Computed values

DFT (r2SCAN) run on Al4IrNiSc2 in #38 finished: width of the photon-energy range with hyperbolic dispersion = 0.00 eV, average interband ε₂ between 800 and 2500 nm = 31
r²SCAN+rVV10 run on BiScS2 in P3m1 finished: width of the photon-energy range with hyperbolic dispersion = 0.97 eV, average interband ε₂ between 800 and 2500 nm = 0.95
DFT (r2SCAN) run on Ga5Rh3Y2 in #72 finished: width of the photon-energy range with hyperbolic dispersion = 0.00 eV, average interband ε₂ between 800 and 2500 nm = 33
DFT (r2SCAN) run on Al3MoZr2 in #166 finished: width of the photon-energy range with hyperbolic dispersion = 0.00 eV, average interband ε₂ between 800 and 2500 nm = 41
DFT (r2SCAN) run on SrZn3 in #63 finished: width of the photon-energy range with hyperbolic dispersion = 0.00 eV, average interband ε₂ between 800 and 2500 nm = 31
DFT (r2SCAN) run on AcAlCu2 in #166 finished: width of the photon-energy range with hyperbolic dispersion = 0.00 eV, average interband ε₂ between 800 and 2500 nm = 32
DFT (r2SCAN) run on AuBa4In2 in #139 finished: width of the photon-energy range with hyperbolic dispersion = 0.00 eV, average interband ε₂ between 800 and 2500 nm = 29
DFT (r2SCAN) run on CuPdZn in #107 finished: width of the photon-energy range with hyperbolic dispersion = 0.00 eV, average interband ε₂ between 800 and 2500 nm = 27